At the PET-OMat-S (machine-learned potential) level, Ba2ZrTiO6 in Pmm2 (+1.5% shear strain between [001] and [100]) (remark: doubtful: the cells may differ in a second way, such as a distortion that only some of them made, so their differences needn't come from the stated change) shows an energy relative to the unstrained cell of -4.919 meV/atom and a shear stress of 0.695 GPa. According to PBEsol, Pt3Zn3Sn2 in P-6m2 (+3% biaxial strain in the (0001) plane, other dimensions held) has an energy relative to the unstrained cell of 21.15 meV/atom and a mean in-plane stress, positive in tension of 6.232 GPa. According to r²SCAN+rVV10, SnGeSb2Te5 in R3m (-3.6% biaxial strain in the (0001) plane, other dimensions held) has an energy relative to the unstrained cell of 26.16 meV/atom and a mean in-plane stress, positive in tension of -3.809 GPa. At the PET-OMAD-S (machine-learned potential) level, CoAgCu2Al6 in P3m1 (+2.25% shear strain between [1-100] and [11-20]) shows an energy relative to the unstrained cell of 1.336 meV/atom and a shear stress of 1.279 GPa. At the PBE level, a freestanding sheet of ordered TiS1.5Se0.5 (+2% uniaxial strain along a shortest lattice vector) shows an energy relative to the unstrained cell of 2.878 meV/atom and a uniaxial stress, positive in tension of 1.388 N/m. According to PET-OMAD-S (machine-learned potential), Sc4AlGaN6 in P4/nmm (+0.75% biaxial strain in the (100) plane) has an energy relative to the unstrained cell of 1.707 meV/atom and a mean in-plane stress, positive in tension of 3.508 GPa. According to PET-OMat-S+D3(BJ) (machine-learned potential), 1T-SnSe2 (+0.75% uniaxial strain along [11-20]) has an energy relative to the unstrained cell of 0.357 meV/atom and a uniaxial stress, positive in tension of 0.560 GPa. According to PET-MAD-S 1.6 (machine-learned potential), TiSiO4 in F-43m (+3.6% shear strain between [110] and [001]) has an energy relative to the unstrained cell of 2.750 meV/atom and a shear stress of 1.228 GPa. At the MACE-MPA-0 (machine-learned potential) level, WC-type NbN (-1.6% biaxial strain in the (0001) plane) shows an energy relative to the unstrained cell of 13.94 meV/atom and a mean in-plane stress, positive in tension of -13.14 GPa. According to SevenNet-0 (machine-learned potential), CrCl2 in Pnn2 (-2.4% biaxial strain in the (001) plane) has an energy relative to the unstrained cell of 3.234 meV/atom and a mean in-plane stress, positive in tension of -0.824 GPa. According to CHGNet 0.3.0 (machine-learned potential), ordered Sn0.5Ge0.5O2 in Cmmm (+1.5% uniaxial strain along [100], other dimensions held) has an energy relative to the unstrained cell of 2.920 meV/atom and a uniaxial stress, positive in tension of 5.050 GPa. At the SevenNet-0 (machine-learned potential) level, Cs2NaFeF6 in Fm-3m (-3% biaxial strain in the (001) plane) shows an energy relative to the unstrained cell of 5.187 meV/atom and a mean in-plane stress, positive in tension of -1.609 GPa. At the PBE level, In2GaAlAs4 in Pmm2 (+1.5% biaxial strain in the (100) plane, other dimensions held) shows an energy relative to the unstrained cell of 4.316 meV/atom and a mean in-plane stress, positive in tension of 1.787 GPa. At the rigid-ion Morse (force field) level, BaCaTi2O6 in P4/mmm (+1.8% shear strain between [110] and [001]) shows an energy relative to the unstrained cell of 1.461 meV/atom and a shear stress of 2.145 GPa. At the PET-OMat-S+D3(BJ) (machine-learned potential) level, Zr3SiO8 in P-43m (+3.6% uniaxial strain along [110], other dimensions held) shows an energy relative to the unstrained cell of 13.68 meV/atom and a uniaxial stress, positive in tension of 11.00 GPa. According to EAM (force field), Fe2Co3Ni3 in P4mm (-3% biaxial strain in the (001) plane) has an energy relative to the unstrained cell of 10.09 meV/atom and a mean in-plane stress, positive in tension of -5.446 GPa. At the PBEsol level, ZrO2 in P42/nmc (+1.2% uniaxial strain along [110]) shows an energy relative to the unstrained cell of 1.968 meV/atom and a uniaxial stress, positive in tension of 5.033 GPa. According to SevenNet-l3i5 (machine-learned potential), MgCdZnO3 in P-3m1 (+2% biaxial strain in the (11-20) plane) has an energy relative to the unstrained cell of 6.593 meV/atom and a mean in-plane stress, positive in tension of 4.654 GPa. According to rev-vdW-DF2, ordered MoSe0.75Te1.25 in P3m1 (+1.12% shear strain between [1-100] and [0001]) has an energy relative to the unstrained cell of 0.181 meV/atom and a shear stress of 0.196 GPa. At the PBEsol level, CsHSO4 in P21/c (-2.4% uniaxial strain along [100]) shows an energy relative to the unstrained cell of 0.746 meV/atom and a uniaxial stress, positive in tension of -0.543 GPa. At the PBE+D3(BJ) level, Al4B4N4As3P in P-6m2 (+1.5% biaxial strain in the (0001) plane) shows an energy relative to the unstrained cell of 11.22 meV/atom and a mean in-plane stress, positive in tension of 7.875 GPa. According to PET-OMat-S+D3(BJ) (machine-learned potential), SnGeS4 in P2/m (+4.5% shear strain between [010] and [001]) has an energy relative to the unstrained cell of 6.316 meV/atom and a shear stress of 2.119 GPa. At the PBEsol level, Be2Zn3S3Se2 in R3m (-1.5% biaxial strain in the (0001) plane) shows an energy relative to the unstrained cell of 4.492 meV/atom and a mean in-plane stress, positive in tension of -2.522 GPa. At the SevenNet-0 (machine-learned potential) level, Ga-I (-3.6% biaxial strain in the (001) plane, other dimensions held) (remark: doubtful: it relaxed to a cell whose proportions differ from the given one's by over 8%) shows an energy relative to the unstrained cell of 16.28 meV/atom and a mean in-plane stress, positive in tension of -4.050 GPa.